Simulation summary

Task: estimate the r²SCAN+U result for 2H-NiCsF3.
Answer: F_vib including zero-point energy at 50 K 40 meV atom⁻¹, F_vib including zero-point energy at 100 K 36 meV atom⁻¹, F_vib including zero-point energy at 200 K 18 meV atom⁻¹, F_vib including zero-point energy at 298 K -10 meV atom⁻¹, F_vib including zero-point energy at 600 K -135 meV atom⁻¹ and F_vib including zero-point energy at 1000 K -360 meV atom⁻¹